Compound  System  Theory  Remark  Result
α-cristobalite SiO2(101) with a single-silanol density of 4.9 nm⁻²  reaction O-WF5* + glycol → O-WF4(OCH2CH2OH)* + HF (co-reactant's ligand exchange; following O-H* + WF6 → O-WF5* + HF; the grafted W is bonded to one O of the surface), in-plane supercell area of 1.63 nm²  transition-state theory on RPBE//r2SCAN+rVV10  r2SCAN+rVV10 missed its lab check on barriers  lg(r/s⁻¹) per vacant site for reaction from the gas phase at 200 °C and 1 Torr -13.5; lg(r/s⁻¹) per vacant site for reaction from the gas phase at 300 °C and 1 Torr -11.5; lg(r/s⁻¹) per vacant site for reaction from the gas phase at 400 °C and 1 Torr -10.1; base-10 logarithm of the forward reaction rate constant (s⁻¹) from the adsorbed complex at 100 °C -8.7; base-10 logarithm of the forward reaction rate constant (s⁻¹) from the adsorbed complex at 200 °C -4.7; base-10 logarithm of the forward reaction rate constant (s⁻¹) from the adsorbed complex at 300 °C -2.1
clean Cu(100)  reaction H2 → H* + H* (dissociative adsorption), A = 1.01 nm² per surface cell  transition-state theory on r2SCAN+rVV10  this method missed its lab check on barriers  log rate (base 10, s⁻¹ per free site) with the gas at 1 Torr as the initial state, at 100 °C 1.7; log rate (base 10, s⁻¹ per free site) with the gas at 1 Torr as the initial state, at 200 °C 2.2; log rate (base 10, s⁻¹ per free site) with the gas at 1 Torr as the initial state, at 300 °C 2.5; log rate (base 10, s⁻¹ per free site) with the gas at 1 Torr as the initial state, at 400 °C 2.8
Si(111), with one OH on each top Si atom  etch step (*Si)3Si(OH) + HF(g) → (*Si)2SiF(OH) + *SiH (HF breaking the Si-Si back bond), 1.15 nm² cell  transition-state theory on rev-vdW-DF2//r2SCAN+rVV10  r2SCAN+rVV10 missed its lab check on barriers  log10 of the rate of passage through the TS in s⁻¹ per free site from the gas-phase reactant at 1 Torr and 250 °C -5.5; log10 of the rate of passage through the TS in s⁻¹ per free site from the gas-phase reactant at 1 Torr and 600 °C -2.2; log10 k (k in s⁻¹, reaction from the adsorbed state, 25 °C) -13.5; log10 k (k in s⁻¹, reaction from the adsorbed state, 250 °C) -2.2; log10 k (k in s⁻¹, reaction from the adsorbed state, 600 °C) 3.9
β-Si3N4(0001) with 6.0 NH2 and 6.0 NH per nm²  etch step (*N)2SiF2 + PF3(g) → (*N)SiF3 + *N(PF2) (PF3 breaking the Si-N back bond; once the site has reacted with 1 HF; the site also has a dative bond to *NH2), 1.50 nm² cell  transition-state theory on r2SCAN+rVV10  this method missed its lab check on barriers; other bonds change too  log10 of the rate of passage through the TS in s⁻¹ per free site from the gas-phase reactant at 1 Torr and 25 °C -29.9; log10 of the rate of passage through the TS in s⁻¹ per free site from the gas-phase reactant at 1 Torr and 250 °C -16.8; log10 of the rate of passage through the TS in s⁻¹ per free site from the gas-phase reactant at 1 Torr and 600 °C -9.6; log10 k (k in s⁻¹, reaction from the adsorbed state, 25 °C) -26.1; log10 k (k in s⁻¹, reaction from the adsorbed state, 250 °C) -10.2; log10 k (k in s⁻¹, reaction from the adsorbed state, 600 °C) -1.7
hydroxylated (0001) surface of α-Al2O3 with a bridging OH density of 15.3 nm⁻²  reaction O-AlMeCl* + O3 → O-AlCl(CH2-OOOH)* (oxidant's insertion; following O-H* + AlMe2Cl → O-AlMeCl* + CH4; the grafted Al is bonded to one O and two OH of the surface), A = 1.37 nm² per surface cell  transition-state theory on RPBE//r2SCAN+rVV10  not checked against measurements; a barrierless path may exist; one determinant describes ozone poorly  log rate (base 10, s⁻¹ per free site) with the gas at 1 Torr as the initial state, at 100 °C -6.3; log rate (base 10, s⁻¹ per free site) with the gas at 1 Torr as the initial state, at 200 °C -4.6; log rate (base 10, s⁻¹ per free site) with the gas at 1 Torr as the initial state, at 300 °C -3.5; log rate (base 10, s⁻¹ per free site) with the gas at 1 Torr as the initial state, at 400 °C -2.6
clean InAs (110) facet  reaction Si2H6(g) → SiH3* + SiH3* (dissociative adsorption; SiH3 goes to the In atom and SiH3 to the As atom) at two bonded surface atoms (bare In and bare As), A = 1.57 nm² per surface cell  transition-state theory on rev-vdW-DF2//r2SCAN+rVV10  r2SCAN+rVV10 missed its lab check on barriers  log rate (base 10, s⁻¹ per free site) with the gas at 1 Torr as the initial state, at 400 °C -5.4; log rate (base 10, s⁻¹ per free site) with the gas at 1 Torr as the initial state, at 550 °C -4.0; log rate (base 10, s⁻¹ per free site) with the gas at 1 Torr as the initial state, at 700 °C -3.0; log10 of the surface reaction rate constant in s⁻¹, starting from the adsorbed state, at 400 °C 1.9; log10 of the surface reaction rate constant in s⁻¹, starting from the adsorbed state, at 550 °C 3.8; log10 of the surface reaction rate constant in s⁻¹, starting from the adsorbed state, at 700 °C 5.1
clean GaAs(001)-c(4×4)α  reaction H2S(g) → SH* + H* (dissociative adsorption; SH goes to the Ga atom and H to the As atom) at the two atoms of one dimer (bare Ga and bare As), the dimer is the middle one of its block, 1.28 nm² cell  transition-state theory on HSE06-D3(BJ)//r2SCAN+rVV10  r2SCAN+rVV10 missed its lab check on barriers  log rate (base 10, s⁻¹ per free site) with the gas at 1 Torr as the initial state, at 400 °C 1.9; log rate (base 10, s⁻¹ per free site) with the gas at 1 Torr as the initial state, at 550 °C 2.0; log rate (base 10, s⁻¹ per free site) with the gas at 1 Torr as the initial state, at 700 °C 2.1; log10 of the surface reaction rate constant in s⁻¹, starting from the adsorbed state, at 400 °C 6.9; log10 of the surface reaction rate constant in s⁻¹, starting from the adsorbed state, at 550 °C 7.8; log10 of the surface reaction rate constant in s⁻¹, starting from the adsorbed state, at 700 °C 8.5
Ge(110), with one H on each top Ge atom  etch step (*Ge)(*GeH)2GeF + HF(g) → (*GeH)2GeF2 + *GeH (HF breaking the Ge-Ge back bond), 1.36 nm² cell  transition-state theory on r2SCAN+rVV10  this method missed its lab check on barriers  log10 of the rate of passage through the TS in s⁻¹ per free site from the gas-phase reactant at 1 Torr and 25 °C -18.9; log10 of the rate of passage through the TS in s⁻¹ per free site from the gas-phase reactant at 1 Torr and 250 °C -9.4; log10 of the rate of passage through the TS in s⁻¹ per free site from the gas-phase reactant at 1 Torr and 600 °C -4.3; log10 k (k in s⁻¹, reaction from the adsorbed state, 25 °C) -15.9; log10 k (k in s⁻¹, reaction from the adsorbed state, 250 °C) -3.7; log10 k (k in s⁻¹, reaction from the adsorbed state, 600 °C) 2.8